{"compound": "hcp Ru (11-23)[1-100] symmetric tilt grain boundary containing Zr", "system": "one impurity atom per 0.83 nm²", "method": "RPBE", "remark": "only its sign in r2SCAN was checked against measurements", "ΔW_sep per solute atom (Rice-Wang), solute at the most stable site of either fracture surface, negative for embrittlement [eV]": -0.13}
{"compound": "Zr at the coincidence interface of Ir(111) with cubic (3C) SiC(111) terminated by Si", "system": "interfacial solute density of one atom per 0.77 nm², 4:3 surface cells in coincidence at 30°, SiC side strained by 1.9% and 1.9%", "method": "DFT (r2SCAN)", "remark": "this method missed its lab check; an idealized interface, with no sites tried inside the SiC; the conductor would break within itself first", "effect of solute on work of separation, per solute atom, Rice-Wang (positive = cohesion-enhancing, negative = embrittling), Ir-side fracture surface carrying the solute [eV]": 0.27, "change in work of separation per unit area (solute on the Ir fracture surface) [J m-2]": 0.06}
{"compound": "Cl substituting for Si at the coincidence interface of tetragonal MoSi2(110) with N-terminated wurtzite AlN(000-1)", "system": "one solute atom per 0.71 nm², matched at 4:9 surface cells, rotated by 0.1°, AlN strained by -2.8% and -3.1%", "method": "DFT (r2SCAN)", "remark": "this method missed its lab check; an idealized interface, with no sites tried inside the AlN; the conductor would break within itself first; the fracture surfaces are metastable", "free-surface minus interface segregation energy per solute atom (Rice-Wang, negative = embrittling), with the solute on the MoSi2 fracture surface [eV]": -3.49, "ΔW_sep (solute on the MoSi2 fracture surface) [J m-2]": -0.79}
{"compound": "Mg substituting for Cu at the coincidence interface of Al-terminated θ-CuAl2(001) with two sheets of graphene", "system": "interfacial area of 1.08 nm² per solute, 3:20 surface-cell matching, rotated 15°, strains of 3.5% and -0.4% applied to the graphene", "method": "RPBE+D4", "remark": "the same calculation in r2SCAN missed its lab check; an idealized interface, with no sites tried inside the graphene; its dispersion energy is unsure; its electronic state is unsure; a lower, rearranged form isn't counted; may depend strongly on the coverage; a lower, rearranged form on a fracture surface isn't counted", "free-surface minus interface segregation energy per solute atom (Rice-Wang, negative = embrittling), with the solute on the CuAl2 fracture surface [eV]": -0.20}